Simulation summary

## Hf2Ta3VC4 (C2)
MS-B86bl results
V/N: 13.3 Å³ per atom

## sodium lanthanum sulfide (R-3m)
PET-OMat-S (machine-learned potential) results
V/N: 25.8 Å³ per atom